{"formula": "amorphous SiO2 with a surface F coverage of 4.1 nm⁻²", "case": "etch step (*O)2SiF2 + COF2(g) → (*O)SiF3 + *OCOF (COF2 breaking the Si-O back bond), site: Si, initial bonds: F 1.56 Å, F 1.58 Å, O 1.60 Å, O 1.61 Å, bond broken: 1.61 Å, cell area: 1.45 nm²", "xc": "RPBE//r²SCAN+rVV10", "remark": "r2SCAN+rVV10 missed its lab check on barriers; one patch of a glass that a learned potential made; one site of one small amorphous model; the surface is metastable, as it has a lower form", "E(TS) − E(adsorbed reactants) [eV]": 2.03, "E_TS (relative to separated reactants) [eV]": 2.32, "reverse barrier [eV]": 1.77, "effective activation energy E_a,eff (greatest rise from any state to any later state) [eV]": 2.32}
{"formula": "Cl-covered Si(001)-2×1, with one Ge atom just under the site", "case": "reaction SiCl2(g) + Cl* → SiCl3* (insertion in a surface bond) at a surface Si atom, 2.36 nm² cell", "xc": "HSE06-D3(BJ)//r²SCAN+rVV10", "remark": "not checked against measurements", "surface reaction barrier from the adsorbed reactant, E_act [eV]": 0.32, "TS energy vs. separated reactants [eV]": -0.05, "reverse barrier [eV]": 1.71, "ΔE‡_overall, largest rise from any state to a subsequent one [eV]": 0.32}
{"formula": "Si(110), with one H on each top Si atom", "case": "etch step (*Si)(*SiH)SiCl2 + HCl(g) → (*Si)SiCl3 + *SiH2 (HCl breaking the Si-Si chain bond; once the site has reacted with 1 HCl), 1.25 nm² cell", "xc": "r²SCAN+rVV10", "remark": "this method missed its lab check on barriers", "E(TS) − E(adsorbed reactants) [eV]": 1.58, "E_TS (relative to separated reactants) [eV]": 1.39, "reverse barrier [eV]": 1.01}
{"formula": "germanium (100)-(2×1) surface passivated with one SH and one H per dimer, SH groups in a line on one side of the dimer row", "case": "reaction S-H* + MoO2Cl2 → S-MoO2Cl* + HCl (first ligand exchange), periodic surface cell, 1.28 nm²", "xc": "HSE06-D3(BJ)//r²SCAN+rVV10 with a ωB97M-V cluster correction", "remark": "r2SCAN+rVV10 missed its lab check on barriers", "surface reaction barrier from the adsorbed reactant, E_act [eV]": 0.84, "TS energy vs. separated reactants [eV]": 0.09, "reverse activation barrier measured from the adsorbed final state [eV]": 0.40, "effective energy barrier including the desorption step (largest climb from any state to any later state) [eV]": 0.84}
{"formula": "β-Si3N4(0001) with 6.0 NH2 and 6.0 NH per nm²", "case": "reaction N-H* + WCl5 → N-WCl4* + HCl (first ligand exchange), 1.50 nm² cell", "xc": "HSE06-D3(BJ)//r²SCAN+rVV10", "remark": "r2SCAN+rVV10 missed its lab check on barriers; a lower path may exist", "E_a (relative to an intermediate) [eV]": 0.52, "TS energy vs. separated reactants [eV]": -1.34, "reverse barrier relative to an intermediate state [eV]": 0.37}
{"formula": "bare rutile TiO2(110)", "case": "etch step F2(g) → F (on 1 O) + F (on 1 Ti) (F2 breaking its F-F bond), 1.15 nm² cell", "xc": "r²SCAN+rVV10", "remark": "not checked against measurements; a barrierless path may exist; sensitive to the slab's thickness", "forward activation barrier starting from the adsorbed reactant [eV]": 0.02, "E_TS relative to the separated reactants [eV]": -0.28, "reverse barrier [eV]": 2.44, "max_(i<j) (E_j − E_i) along the reaction path [eV]": 0.02}
{"formula": "bare W(110)", "case": "reaction SiH2(NEt2)2 → SiH2(NEt2)* + NEt2* (SiH2(NEt2)2 = bis(diethylamino)silane), 1.13 nm² cell", "xc": "RPBE//r²SCAN+rVV10", "remark": "r2SCAN+rVV10 missed its lab check on barriers; crowded by its periodic images", "E_TS − E_IS, with the adsorbed state as initial state (IS) [eV]": 0.35, "apparent activation energy relative to the separated reactants [eV]": -1.02}
{"formula": "amorphous Al2O3 surface with an OH density of 7.2 nm⁻²", "case": "reaction SiHCl3 → SiHCl2* + Cl*, simulation cell cross-section 1.11 nm²", "xc": "rev-vdW-DF2//r²SCAN+rVV10", "remark": "r2SCAN+rVV10 missed its lab check on barriers; includes a surface proton's move; one patch of a glass that a learned potential made; other bonds change too; the slab has a lower form", "E_TS − E_IS, with the adsorbed state as initial state (IS) [eV]": 0.26}
{"formula": "pristine Ru(0001)", "case": "reaction benzotriazole → C6H4N3* + H* (by N-H scission), simulation cell cross-section 1.01 nm²", "xc": "rev-vdW-DF2//r²SCAN+rVV10", "remark": "r2SCAN+rVV10 missed its lab check on barriers", "E_TS − E_IS, with the adsorbed state as initial state (IS) [eV]": 0.71, "apparent activation energy relative to the separated reactants [eV]": -2.02}
{"formula": "amorphous Si2N2O (1.7 NH2/nm², 3.4 OH/nm², 3.4 NH/nm²)", "case": "reaction N-H* + AsH3 → N-AsH2* + H2, simulation cell cross-section 1.18 nm²", "xc": "r²SCAN+rVV10", "remark": "this method missed its lab check on barriers; its edge-sharing tetrahedra may be unusually reactive; one patch of a glass that a learned potential made; the slab has a lower form", "E_TS − E_IS, with the adsorbed state as initial state (IS) [eV]": 2.23, "apparent activation energy relative to the separated reactants [eV]": 1.91}
{"formula": "bare monoclinic HfO2(001)", "case": "etch step *HfF2 + HF(g) → *HfF2-F + H (on 1 O) (HF splitting its H-F bond; once the site has reacted with 2 HF), 1.06 nm² cell", "xc": "rev-vdW-DF2//r²SCAN+rVV10", "remark": "not checked against measurements; a barrierless path may exist; a higher saddle may lie on the way; a lower path may exist; the saddle covers only a later part of the step; the saddle may be that of another motion; the surface is metastable, as it has a lower form", "forward activation barrier starting from the adsorbed reactant [eV]": 0.28, "E_TS relative to the separated reactants [eV]": -0.19}
{"formula": "biaxially strained (+3.0%) clean Si(001)-(2×1)", "case": "reaction P (adatom) + Si (top layer) → P (top layer) + Si (adatom) (an adatom's exchange into the top layer), periodic surface cell, 2.51 nm²", "xc": "HSE06-D3(BJ)//r²SCAN+rVV10", "remark": "not checked against measurements; a bare dimer is flat rather than buckled in some state; a structure isn't fully relaxed; its electronic state is in doubt; on this stretched face a flat dimer may be lower", "energy barrier [eV]": 1.05, "reverse barrier [eV]": 1.33}